Computed values

Calculations on neutral V_Nb in AsCNbTi (P6_3mc, no. 186) (32 atoms per supercell, pure elements as reference) with r²SCAN yield a ΔE_f of 4.59 eV.

Calculations on a neutral Y vacancy in YAlSi2 (P-3m1) (32-atom cell, from the pure elements) with PET-MAD-S 1.6 (machine-learned potential) yield a ΔE_f of 3.12 eV.

With SevenNet-l3i5 (machine-learned potential), we obtain for a neutral Cs vacancy (9-fold site) in Cs3IrF6 (C2/m) (30-atom cell, from the pure elements) a ΔE_f of 2.26 eV.

Calculations on a neutral O interstitial in Ca2Ir3PdGe4 (P-4m2) (30-atom cell, from the pure elements) with r²SCAN yield a ΔE_f of -1.86 eV.